* F-terminated amorphous HfO2 (6.7 F nm⁻²), surface Hf atom (bonded to 3 O and 3 F, and to F of the adsorbate; 2.7 Å below the adsorbate-free surface's top heavy atom) beside intact adsorbed HF, surface concentration Γ = 0.84 nm⁻²: r2SCAN on r2SCAN+rVV10 geometries (remark: one small patch, and a learned potential made the glass; the surface is metastable, as it has a lower form; at best metastable, as a reacted form is lower; a bond of the surface opens) Bader charge of Hf (ground state) 2.71 e, Bader charge of Hf (with the core hole, counting its charge) 2.89 e